Simulation summary

At the r2SCAN+rVV10 level, C26H28Cl2CuN4O8 (P-1) shows an average spin moment per Cu atom including induced moments of 1 μB.

According to r2SCAN+rVV10, Rb4LiPa3Te8 (R-3m) has an enthalpy of formation of -1.2 eV atom⁻¹.

According to r2SCAN, CoLaMnSi2 (I-4m2) has a minimum cobalt–silicon bond distance d_min of 2.41 angstrom, a minimum manganese–silicon bond distance d_min of 2.41 angstrom and a minimum lanthanum–silicon bond distance d_min of 3.17 angstrom.

According to r2SCAN+U+rVV10, HgI6MnNa2 (R3) has an average Bader volume of Na of 9.7 Å³, an average Bader volume of Hg of 23.1 Å³, an average Bader volume of Mn of 13.9 Å³ and an average Bader volume of I of 49.4 Å³.

At the r2SCAN level, Al3Ta (I4/mmm) shows an imaginary part of the interband dielectric function at 0.5 eV of 47, an imaginary part of the interband dielectric function at 0.75 eV of 38, an imaginary part of the interband dielectric function at 1 eV of 37, an imaginary part of the interband dielectric function at 1.25 eV of 35, an imaginary part of the interband dielectric function at 1.5 eV of 28 and an imaginary part of the interband dielectric function at 2 eV of 22.

According to r2SCAN, MoN8Na4U3 (R-3m) has a me* of 3.90 m_e.

According to r2SCAN+rVV10, AsBa4Br2S (P2/m) has an average net Bader charge per Ba atom of 1.32 e, an average net Bader charge per As atom of -1.91 e, an average net Bader charge per S atom of -1.54 e and an average net Bader charge per Br atom of -0.91 e.

According to r2SCAN, O21P6Ta2Zn (P21/c) has a number of 3d electrons per zinc atom in filled states of 10, a zinc 3d band centre (filled states only, valence band top at zero) of -2.71 eV, a number of 5d electrons per tantalum atom in filled states of 2.3, a tantalum 5d band centre (filled states only, valence band top at zero) of -5.24 eV, a number of 3p electrons per phosphorus atom in filled states of 1.1 and a phosphorus 3p band centre (filled states only, valence band top at zero) of -5.77 eV.

According to r2SCAN, C2CaCoRu (I-4m2) has a CIELAB lightness L* of 69, a CIELAB a* of 2, a CIELAB b* of 2 and a C* (CIELAB color) of 3.

According to r2SCAN+rVV10, CoNbTe2 (P21/c) has a number of 5p electrons per tellurium atom in filled states of 4.2 and an occupied Te 5p band centre relative to EF of -3.66 eV.

At the r2SCAN level, Br2CuFTl (P4/mmm) shows an enthalpy of formation of -1.0 eV atom⁻¹.

At the r2SCAN level, F7PbYb (P21) shows a volume of 15 Å3/atom.

At the r2SCAN level, AlO6PtSr2 (P-1) shows a minimum aluminum–oxygen bond distance d_min of 1.89 angstrom, a minimum platinum–oxygen bond distance d_min of 1.97 angstrom and a minimum strontium–oxygen bond distance d_min of 2.60 angstrom.

According to r2SCAN, Ag2Ca3Ge4 (C2/m) has a Vzz(Ag) of -3.17 ×10²¹ V/m² and an Ag quadrupolar asymmetry parameter ηQ of 0.95.

At the r2SCAN+rVV10 level, Ag6NbTaTe8 (P-4m2) shows a splitting of the top two valence bands of 0.00 eV.

According to r2SCAN, Au4TaTi (P4/mmm) has a minimum titanium–gold bond distance d_min of 2.80 angstrom and a minimum tantalum–gold bond distance d_min of 2.85 angstrom.

According to r2SCAN+U, F3O3V2 (P1) has an elastic constant C24 of -14.8 GPa, an elastic constant C25 of 0.2 GPa, an elastic constant C26 of 1.4 GPa, an elastic constant C34 of 7.2 GPa, an elastic constant C35 of -4.0 GPa and an elastic constant C36 of -5.6 GPa.

According to r2SCAN, GePd2Sr (R-3m) has a density of states at the Fermi energy of 0.50 per eV per atom.

At the r2SCAN level, Ir2Mg8Sn (Immm) shows a number of 5d electrons per iridium atom in filled states of 8.8, an occupied Ir 5d band centre relative to EF of -2.12 eV, a number of 5s electrons per tin atom in filled states of 1.8, an occupied Sn 5s band centre relative to EF of -7.66 eV, a number of 5p electrons per tin atom in filled states of 4.4 and an occupied Sn 5p band centre relative to EF of -2.79 eV.

According to r2SCAN, Ag3HfS8Sc3 (C2/m) has a Vzz(Hf) of -5.15 ×10²¹ V/m², a Hf quadrupolar asymmetry parameter ηQ of 0.50, a magnitude of CQ(Hf) of 420 MHz and a highest-frequency Hf NQR line of 87.6 MHz.

According to r2SCAN, AgPdPtZn (P4mm) has an absorptive part ε2 of the interband dielectric function averaged from 800 to 2500 nm of 13.

According to r2SCAN, Co2Dy3Ge4 (C2/m) has a number of 4p electrons per germanium atom in filled states of 2.9 and an occupied Ge 4p band centre relative to EF of -3.06 eV.

According to r2SCAN, AlPt6Sn (P4/mmm) has an optical dielectric constant (real part, 633 nm) of 6.3 and an Im(ε) at 633 nm of 41.

According to r2SCAN, LaNpO8Y2 (P2/m) has a Vzz(La) of -14.4 ×10²¹ V/m², a La quadrupolar asymmetry parameter ηQ of 0.53, a magnitude of CQ(La) of 71.6 MHz, a highest-frequency La NQR line of 14.9 MHz, a Vzz(Y) of 7.30 ×10²¹ V/m² and an Y quadrupolar asymmetry parameter ηQ of 0.76.

At the r2SCAN+rVV10 level, C15H12N2O4S (P-1) shows an enthalpy of formation of -0.1 eV atom⁻¹.

At the r2SCAN+rVV10 level, AgCeKSe3 (P21/m) shows a volume of 28 Å3/atom.

At the r2SCAN level, Zr5Al (P4/mmm) shows an unscreened plasma frequency of 4.33 eV, a Fermi-surface rms average of vF of 3.89 ×10⁵ m/s, a resistivity–mean free path product (ρλ) of 11.1 ×10⁻¹⁶ Ω m², a smallest principal plasma frequency of 3.42 eV, a maximum plasma frequency of 4.71 eV and a ρλ along the most favorable axis of 8.87 ×10⁻¹⁶ Ω m².

At the r2SCAN level, NH4AgBr3 (P-4m2) shows a volume-specific absorption cross-section σ_abs/V of a small sphere in H₂O (400–700 nm) of 13 μm²/μm³ and a volume-specific absorption cross-section σ_abs/V of a small sphere in H₂O (700–1350 nm) of 38 μm²/μm³.

According to r2SCAN+U, GeMnO6Te (P312) has an elastic constant C11 of 318 GPa, an elastic constant C12 of 144 GPa, an elastic constant C13 of 69.4 GPa, an elastic constant C33 of 161 GPa, an elastic constant C44 of 46.5 GPa and an elastic constant C15 of -1.7 GPa.

According to r2SCAN, F6ReSr (Fm-3m) has a Re spin moment magnitude (with SOC) of 1.45 μB.

According to r2SCAN, AlLiPt2 (I4/mmm) has a ħω_p (intraband, unscreened) of 7.31 eV, a smallest principal value of unscreened ħω_p of 6.41 eV, a lowest plasmon excitation energy of 21.00 eV, a plasmonic FOM (−Re ε/Im ε) at 633 nm of 0.57, an αs (opaque sample) of 32 % and a visible transmittance T_vis at a film thickness of 10 nm of 27 %.

At the r2SCAN level, BCu2GaSe4 (I-4) shows an elastic constant C11 of 117 GPa, an elastic constant C12 of 60.7 GPa, an elastic constant C13 of 65.0 GPa, an elastic constant C33 of 117 GPa, an elastic constant C44 of 53.0 GPa and an elastic constant C66 of 53.0 GPa.